First-principles data

## ballistically displaced Al in GaAs subjected to +0.3% strain
PBEsol Born-Oppenheimer dynamics with relativistic knock-on kinematics results
knock-on threshold electron energy: 86.9 keV